YP3O9 (space group C2221, No. 20) by DFT-r2SCAN → mean Bader atomic volume of yttrium 12.3 Å3, mean Bader atomic volume of phosphorus 2.8 Å3, mean Bader atomic volume of oxygen 15.8 Å3
Lu4PdGa12 (space group Im-3m, No. 229) by DFT-r2SCAN → Lu 5d contribution to N(E_F) in states per eV per Lu atom 0.17, Lu 4f contribution to N(E_F) in states per eV per Lu atom 0.002, Pd 4d contribution to N(E_F) in states per eV per Pd atom 0.063, Ga 4s contribution to N(E_F) in states per eV per Ga atom 0.046, Ga 4p contribution to N(E_F) in states per eV per Ga atom 0.10
Ag3Rh(PO4)2 (space group C2/m) by r2SCAN shifted to the HSE06 gap → refractive index (589 nm, 22° from c) 2.05, refractive index for 589 nm light polarised parallel to the b-axis 2.09, n (λ = 589 nm, E at 25° to a) 2.10
RhIr3ZnB3 (space group Pmmm) by DFT-r2SCAN → modulus of rigidity 88.7 GPa, modulus of elasticity 239 GPa, Poisson ratio (ν) 0.35, calculated density 14.2 g/cm^3, K 260 GPa, universal anisotropy 1.3
CuZnF4 (space group C2/c, No. 15) by r2SCAN+U → calculated band gap E_g 3.34 eV
La2RuPN (space group P4/nmm, No. 129) by DFT-r2SCAN → volume per atom 19.9 A^3/atom
Sc3GaO (space group P63/mmc) by DFT-r2SCAN → absorption cross section per unit volume of a small sphere in water from 400 to 700 nm 18 μm²/μm³, absorption cross section per unit volume of a small sphere in water from 700 to 1350 nm 6.4 μm²/μm³
YInAl2 (space group P4/mmm, No. 123) by DFT-r2SCAN → formation energy per atom -0.42 eV/atom
C10H10BrNO3S (space group P-1, No. 2) by r2SCAN+rVV10 → electron effective mass m_n* (density of states) 6.4 mₑ, electron effective density of states (Nc) at room temperature 4e+20 cm⁻³, splitting between the lowest and second-lowest conduction bands 0.06 eV, hole eff. mass 16 mₑ, valence-band density-of-states effective mass 12 mₑ, 300 K effective density of valence-band states N_V 9.9e+20 cm⁻³
EuSnSbO6 (space group P312, No. 149) by DFT-r2SCAN → first-neighbor distance r(Sb–O) 1.99 angstrom, first-neighbor distance r(Sn–O) 2.07 angstrom, first-neighbor distance r(Eu–O) 2.37 angstrom
HfNiRhSn (space group F-43m, No. 216) by DFT-r2SCAN → compression modulus 180 GPa
Sc8CP3Te4 (space group R-3m) by DFT-r2SCAN → unscreened intraband plasma energy 2.98 eV, smallest principal value of unscreened ħω_p 1.80 eV, energy of the lowest plasmon mode 17.21 eV, solar absorptivity of the opaque material 62 %, T_vis of a 10 nm film 42 %, width of the photon-energy range with hyperbolic dispersion 0.24 eV
GdBiBr6 (space group C2) by r2SCAN+rVV10 shifted to the HSE06 gap → direct absorption onset at α = 1 μm⁻¹ 4.56 eV, calculated excess of the optical onset over the energy gap 0.19 eV, direct absorption onset at α = 10 μm⁻¹ 5.23 eV, coefficient of direct absorption for 589 nm light 0.00 per μm, theoretical maximum power conversion efficiency of a 0.5 μm thick solar cell from direct absorption 0.0 %
ordered In0.125Ga0.75Al0.125 (space group Amm2, No. 38) by DFT-r2SCAN → resistivity × MFP, worst axis 8.44 ×10⁻¹⁶ Ω m²
NiF3 (space group R-3, No. 148) by r2SCAN+U → average Bader charge of Ni 1.75 e, average Bader charge of F -0.58 e
Y4PtAsTe2 (space group P2/m, No. 10) by r2SCAN+rVV10 → elastic tensor component C46 17.9 GPa